First-principles data

| formula | system | functional | remark | result |
|---|---|---|---|---|
| bare Ru(0001) slab | C atom (bonded to 2 H, N and C; C-N 1.45 Å, C-C 1.53 Å) of intact adsorbed Zr(NEtMe)4, at a coverage of 0.63/nm² | r²SCAN+rVV10 | - | shortest bond length C-H 1.09 Å; longest bond length C-H 1.11 Å; height above the adsorbate-free surface's top heavy atom 5.6 Å |
| bare Pt(111) slab | C atom (in C6H18N3Si; bonded to 3 H and N; C-N 1.48 Å; one of 5 alike) of reacted SiH(NMe2)3 (split into C6H18N3Si (on Pt) and H (on Pt)), at a coverage of 0.94/nm² | r²SCAN+rVV10 | other products may be lower | shortest bond length C-H 1.09 Å; longest bond length C-H 1.10 Å; height above the adsorbate-free surface's top heavy atom 2.9 Å |
| clean AlN(10$\bar{1}$0) surface | C atom (in C2H5Zn; bonded to 3 H and C) of the adsorbed product of the step ZnEt2 → ZnEt* + Et*, at a coverage of 1.08/nm² | r²SCAN+rVV10 | the product may have lower forms | shortest bond length C-H 1.09 Å; longest bond length C-H 1.11 Å; bond length C-C 1.54 Å; height above the adsorbate-free surface's top heavy atom 2.5 Å |
| hydroxylated wurtzite ZnO(0001) (5.6 bridging OH/nm²) | C atom (bonded to 3 H and N; one of 4 alike) of intact adsorbed SiMe2(NMe2)2, at a coverage of 0.92/nm² | r²SCAN+rVV10 | the slab has an unscreened polarization field; a bond of the surface opens | shortest bond length C-H 1.09 Å; longest bond length C-H 1.10 Å; bond length C-N 1.48 Å; height above the adsorbate-free surface's top heavy atom 1.4 Å |
| (0001)-oriented β-Si$_3$N$_4$ with surface concentrations of 6.0 × 10¹⁴ NH$_2$/cm² and 6.0 × 10¹⁴ NH/cm² | C atom (in a molecule with no bond to the surface; bonded to 3 H and N; one of 8 alike) of intact adsorbed Ti(NMe2)4, at a coverage of 0.67/nm² | r²SCAN+rVV10 | - | shortest bond length C-H 1.09 Å; longest bond length C-H 1.10 Å; bond length C-N 1.45 Å; height above the adsorbate-free surface's top heavy atom 2.5 Å |
| 0.5 ML O(3-fold hollow)/Mo(110)-(2×1) | C atom (in CH3; bonded to 3 H, and to 2 Mo of the surface) of reacted Hf(MeCp)2Me(OMe) (split into C13H17HfO (on Mo and O) and CH3 (on Mo)), at a coverage of 0.55/nm² | r²SCAN+rVV10 | other products may be lower | shortest bond length C-H 1.09 Å; longest bond length C-H 1.10 Å; shortest bond length C-Mo (to the surface) 2.25 Å; longest bond length C-Mo (to the surface) 2.46 Å; height above the adsorbate-free surface's top heavy atom 0.9 Å |
| hydroxylated α-Al$_2$O$_3$(0001) surface with 15.3 bridging OH groups per nm² | C atom (in a molecule with no bond to the surface; bonded to 3 H and C; one of 12 alike) of intact adsorbed Hf(OtBu)4, at a coverage of 0.73/nm² | r²SCAN+rVV10 | - | shortest bond length C-H 1.09 Å; longest bond length C-H 1.10 Å; bond length C-C 1.53 Å; height above the adsorbate-free surface's top heavy atom 3.2 Å |
| amorphous SiO$_2$ with 4.1 Si-CH$_3$ groups/nm² | surface C atom (bonded to 3 H, and to N of the adsorbate; 0.5 Å above the adsorbate-free surface's top heavy atom) beside reacted NO (turned into CH3NO (with CH3 from the slab, on Si)), at a coverage of 0.69/nm² | r²SCAN+rVV10 | one small patch, and a learned potential made the glass; other products may be lower | shortest bond length C-H 1.09 Å; longest bond length C-H 1.10 Å; bond length C-N (to the adsorbate) 1.44 Å |
| bare W(110) slab | C atom (bonded to 3 H and Ga, and to W of the surface; one of 2 alike) of intact adsorbed GaMe3, at a coverage of 0.88/nm² | r²SCAN+rVV10 | at best metastable, as a reacted form is lower | shortest bond length C-H 1.09 Å; longest bond length C-H 1.12 Å; bond length C-Ga 2.06 Å; bond length C-W (to the surface) 2.53 Å; height above the adsorbate-free surface's top heavy atom 2.6 Å |
| bare (100)-oriented germanium surface with asymmetric dimers in a primitive (2×2) pattern | C atom (in C8H24N4Ta; bonded to 3 H and N; one of 8 alike) of the adsorbed product of the step Ta(NMe2)5 → Ta(NMe2)4* + NMe2*, at a coverage of 0.78/nm² | r²SCAN+rVV10 | the product may have lower forms | shortest bond length C-H 1.09 Å; longest bond length C-H 1.10 Å; bond length C-N 1.45 Å; height above the adsorbate-free surface's top heavy atom 2.3 Å |
| Si(100)-(2×1), with one OH and one H on each dimer, and every OH on the same side of the row | C atom (in C6H19AlN3; bonded to 3 H and N; C-N 1.45 Å; one of 4 alike) of reacted Al(NMe2)3 (turned into C6H19AlN3 (with H from the slab, on O)), coverage 0.85 per nm² | r²SCAN+rVV10 | the surface is metastable, as it has a lower form; other products may be lower | shortest bond length C-H 1.09 Å; longest bond length C-H 1.10 Å; height above the adsorbate-free surface's top heavy atom 2.4 Å |
| bare (101) surface of anatase TiO$_2$ | C atom (in C2H6N; bonded to 3 H and N; one of 2 alike) of the adsorbed product of the step Ta(NMe2)5 → Ta(NMe2)4* + NMe2*, at a coverage of 0.86/nm² | r²SCAN+rVV10 | the product may have lower forms | shortest bond length C-H 1.08 Å; longest bond length C-H 1.10 Å; bond length C-N 1.45 Å; height above the adsorbate-free surface's top heavy atom 2.1 Å |